LDA gives Hf0.5Zr0.5O2, tetragonal, S.G. P42/nmc, 12.5% of cation sites occupied by Te (fully relaxed Hf14Zr14Te4O64 supercell, one special quasi-random structure) (remark: not checked against measurements; the tetragonal cell is distorted, and is tetragonal only on average; the cell is held, and may deform if free) a mean electronic dielectric constant of 5.68. r2SCAN gives a free-standing 0.83 nm diameter [110] nanowire of niobium (space group Im-3m) (14 atoms in one repeat length) (remark: magnetic here, unlike the bulk, perhaps spuriously; functionals differ widely on its moments) a largest local magnetic moment on any atom of 0.40 Bohr magnetons, a min. on-site moment μ_min (negative if antiparallel to μ_max) of -0.12 Bohr magnetons and a net magnetic moment per 14-atom cell (sum of atomic moments) of 1.36 Bohr magnetons. LAK + Landauer transport predicts that P at the Σ11 (332)[1-10] symmetric tilt grain boundary in bcc Mo (interstitial, 4.3 solute atoms per nm²) (remark: the same calculation in r2SCAN missed its lab check on pure metals' clean boundaries; the solute changed the boundary's structure; may not be converged) has an excess specific resistance relative to the clean boundary of 0.376 fΩ m², an ASR (area-specific resistance) of 1.33 fΩ m², a mean probability of electron backscattering at the interface of 60.6 % and an area-normalised Landauer conductance, G/A of 0.4549 ×10¹⁵ S/m². LDA gives wurtzite AlN with 8.33% Ca and 8.33% Si on the cation sublattice (fully relaxed Al40Ca4Si4N48 supercell, one special quasi-random structure) (remark: the same calculation in r2SCAN+rVV10 missed its lab check) a k_t^2 of 8.6 %. optB86b-vdW on r²SCAN geometries predicts that platinum diffusion via vacancies in pentatitanium trisilicide (space group P63/mcm) (on the Ti sublattice, in a pair with one Ti vacancy) (remark: not checked against measurements; a lower electronic state may exist; activation energies built on it missed their lab check) has a migration barrier E_m (∥ [001]) of 2.74 eV, an upper-bound activation energy for migration in three dimensions of 2.93 eV and a peak energy of the highest impurity–vacancy exchange step, measured from the most strongly bound impurity–vacancy pair of 2.24 eV. PBEsol predicts that Ca2MgPt2 (space group Immm) (r2SCAN structure, axes a < b < c) has an average Fermi velocity of 7.18 ×10⁵ m/s. optB88-vdW//r²SCAN+rVV10 gives the reaction Hf(NMe2)4 → C8H23HfN4* + H* (by C-H scission; Hf(NMe2)4 = tetrakis(dimethylamido)hafnium) at a full inhibitor layer of chlorotrimethylsilane (bound by SiMe3Cl → SiC3H9* + Cl*; 2.0 per nm²), less one molecule per cell, on bare W(110) surface (1.48 nm² supercell) (remark: not checked against measurements; the inhibitors move aside, over an unknown barrier) an energy change of reaction from isolated reactants to adsorbed products of -2.33 eV. r²SCAN+rVV10 gives the band of the rock of SiH3 bonded to O (mixed with the bend of OH bonded to two Al; the higher in wavenumber of 2 such; one mode per cell) at the reacting site after the step O-H* + SiH3(NSi2H6) → O-SiH3* + disilazane on hydroxylated α-Al2O3(0001) with a bridging OH density of 15.3 nm⁻² (cell area 1.4 nm²) (remark: the product may have lower forms) a proportion of the band due to the named motion of 73 %. r²SCAN+rVV10 predicts that the reaction Zr-O + H2O → Zr-OH + H-O of one molecule with one Zr-O bond in vitreous ZrSiO4 (one representative bond, d(Zr–O) = 2.12 Å, forming ∠Zr–O–Zr = 109° and 132°, attacked Zr bound to 7 O, leaving O to 3 Zr) (remark: not checked against measurements; a learned potential made the glass; other bonds change too; the search is unsure in glasses with a metal; includes a lasting rearrangement of the glass) has an energy of the pre-reaction complex relative to the gas-phase molecule and the bare glass of -1.33 eV. r2SCAN gives interstitial hydrogen in amorphous indium gallium zinc oxide (In:Ga:Zn = 2:1:1) (171-atom cell, configuration 3) (remark: a learned potential made the glass; not checked against measurements) a ⟨E⟩ over all O sites minus E of the most stable configuration found, charge state +1 of 0.93 eV and a root-mean-square deviation of the site energy from its mean over all O sites, q = +1 of 0.36 eV. r²SCAN+rVV10 predicts that the reaction Hf-O-H* + HfCl4 → Hf-O-HfCl3* + HCl (next cycle's ligand exchange; following O-H* + HfCl4 → O-HfCl3* + HCl and then O-HfCl3* + H2O → O-HfCl2(OH)* + HCl and then O-HfCl2(OH)* + H2O → O-HfCl(OH)2* + HCl and then O-HfCl(OH)2* + H2O → O-Hf(OH)3* + HCl; the grafted Hf is bonded to one O and one OH of the surface) on α-cristobalite SiO2(101) with 4.9 Q3 silanols (single Si-OH) per nm² (1.63 nm² surface cell) (remark: not checked against measurements) has an adsorption energy of the reactant before it reacts (negative values mean binding) of -2.03 eV, an overall reaction energy, from separated reactants to separated products of -0.71 eV, a product-complex energy relative to the separated reactants (products adsorbed, not yet desorbed) of -0.87 eV and an E_des (product) of 0.16 eV. HISS + transition-state theory with r²SCAN prefactors predicts that O-site vacancy in amorphous quaternary In–Ga–Zn–O, In:Ga:Zn = 5:1:6 (mean of the values at the individual sites) (remark: a learned potential made the glass; not checked against measurements) has a base-10 logarithm of the transition-state-theory rate (per second) for the lowest-barrier vacancy hop, q = +2, 100 °C of 5.1, a base-10 logarithm of the transition-state-theory rate (per second) for the lowest-barrier vacancy hop, q = +2, 250 °C of 7.2 and a base-10 logarithm of the transition-state-theory rate (per second) for the lowest-barrier vacancy hop, q = +2, 400 °C of 8.5. HSE06 ΔSCF on r²SCAN geometries predicts that a Zn atom (with a share of the trapped electrons; neighbours O at 1.93, 1.95 and 2.08 Å; nearest metal Zn at 2.44 Å; 1.69 Å from the defect) at an O vacancy holding one H (charge -1; as H on metal; the missing O was bonded to 4 Zn; nearest metals Zn at 1.3 Å, Zn at 1.7 Å, Zn at 1.7 Å, Zn at 2.8 Å and In at 3.3 Å) in amorphous In-Zn oxide (In:Zn = 1:3) (remark: not checked against measurements; a learned potential made the glass; it may ionize in a larger cell; metals trap two of the electrons, and in HSE06 such forms are almost never as stable as charge +1; includes a lasting rearrangement of the glass; without the cell's charged background, about 0.2 eV higher per unit of positive charge) has a Zn 2p BE shift vs. mean Zn BE of the defect-free film of -0.33 eV. r2SCAN predicts that substitutional Hf on the Ru site in amorphous Ru50Ta50 (avg. over sites) (remark: not checked against measurements; a learned potential made the glass; only 2 sites gave a value; sites were chosen for an easy hop of the host's atom) has a dopant–vacancy pair binding energy, adjacent Ru vacancy, positive if attractive of 0.26 eV and a barrier to jump into a neighbouring Ru vacancy of 0.25 eV. PBE0-D3(BJ) gives the gas-phase reaction Si(GeH3)(NMe2)3 → Si(NMe2)3 + GeH3 a reaction enthalpy for bond cleavage at 298 K of 303.5 kJ mol⁻¹ and a ΔS of reaction at T = 298 K and p = 1 bar of 177 J/(mol K). HSE06 on r²SCAN geometries predicts that an O atom (bonded to 3 In and 1 Zn; 3.66 Å from the defect) at interstitial H (charge +1; as a hydroxyl; nearest metals In at 2.6 Å, In at 2.6 Å, Ga at 2.7 Å, In at 3.1 Å and Zn at 3.2 Å) in amorphous oxide with a metal composition of In:Ga:Zn = 10:1:1 (remark: such values missed their lab check; a learned potential made the glass; the sign means little, as η is near 1) has a C_Q(¹⁷O) of 1.96 MHz.